DFT (r2SCAN) gives PtFeCa2O6 in P2_1/c a total DOS at the Fermi energy calculated with SOC of 0.43 per eV per atom and an atomisation energy per atom including spin-orbit effects of 5.10 eV atom⁻¹. hybrid DFT (HSE06) gives TaIr3Ba4O12 (10-14) in R-3m (outermost layer a half layer of Ba2O2, subsurface Ir, from the bulk band edges) a VBM depth below vacuum of 3.72 eV. DFT (r2SCAN) predicts that shandite-type Tl2Pd3S2 (0001) (outermost layer a half layer of Tl, subsurface S) has an outward displacement of the outermost Tl atoms relative to the slab centre of 0.17 Å. DFT (r2SCAN) predicts that the complex formed by a Sn dopant on a Hf site and interstitial O in m-HfO2 has a metastable trap level Et − Ev (-/0) of 1.91 eV, a metastable trap level Et − Ev (2-/-) of 1.33 eV and a metastable trap level Et − Ev (3-/2-) of 4.23 eV. DD-RSH-CAM predicts that a vacancy on the S sublattice in CuHoS2 in Pnma (Wyck. 4c, x/a = 0.3, y/b = 0.25, z/c = 0.26) (remark: further charges may be stable; 4f levels left out) has a trap level Et − Ev (0/2+) of 1.63 eV and a trap depth Ec − Et (0/2+) of 1.40 eV. r2SCAN with HSE06 band edges gives interstitial O in Bi2CaO4 in C2/m a full width at half maximum of the emission band at 300 K for hole capture at charge -2 of 0.48 eV. DFT (r2SCAN) gives the complex formed by an Al dopant on a Hf site and a Mg dopant on a Hf site in ordered Hf0.5Zr0.5O2 in Pc (ordered alloy phase) (remark: the host may rearrange around Al_Hf–Mg_Hf(-1)) an Eb (energy cost of separating the pair) for Al_Hf^{×} + Mg_Hf′ ⇌ (Al_Hf–Mg_Hf)′ of 1.03 eV. DFT (r2SCAN) gives a (11-1) slab of alpha-spodumene (AlLiSi2O6) (outermost layer Li, subsurface O, from the bulk band edges) an electron affinity χ of 1.63 eV. DFT (r2SCAN) predicts that Co2Zr2Sc3 (100) in C2/m (outermost layer a half layer of Sc, subsurface Sc and Zr) has a vacuum work function of 3.39 eV. r2SCAN with HSE06 band edges predicts that a K dopant on a Ba site in witherite (BaCO3) in Pnma (under the most favorable growth conditions for the defect) (remark: further charges may be stable) has a defect formation energy at the valence band maximum (q = 0) of 0.79 eV and a defect formation energy at the valence band maximum (q = -1) of 2.39 eV. r2SCAN+rVV10 predicts that MnCs4As2S8 (-111) in P-1 (outermost layer S, subsurface 2 Cs) has an outward displacement of the outermost S atoms relative to the slab centre of 0.06 Å. r2SCAN+rVV10 predicts that Pb6O10BN (001) in Pmmn (outermost layer 2 O, subsurface N, from the bulk band edges) has a VBM depth below vacuum of 5.81 eV. r2SCAN+rVV10 with HSE06 band edges predicts that an As dopant on a Se site in AuAgTeSe3 in P2_1/m (crystallographic site 2e, x/a = 0.4, y/b = 0.25, z/c = 0.35) has a trap level Et − Ev (-/0) of 0.02 eV and a trap depth Ec − Et (-/0) of 0.21 eV. hybrid DFT (HSE06) gives beta-NH4LiSO4 (010) in Pna2_1 (outermost layer H, subsurface H, NO and 2 H, from the bulk band edges) an electron affinity χ of 0.07 eV. hybrid DFT (HSE06) predicts that Se vacancy in La2CuGaSe5 in Cmc21 (site 4a at 0 0.31 0.34) has a trap level Et − Ev (0/2+) of 0.92 eV and a trap depth Ec − Et (0/2+) of 0.48 eV. hybrid DFT (HSE06) predicts that I on Te's site in ZnTe in P63mc (site 2b at 1/3 2/3 0.84) has a trap level Et − Ev (0/+) of 2.31 eV and a trap depth Ec − Et (0/+) of 0.02 eV.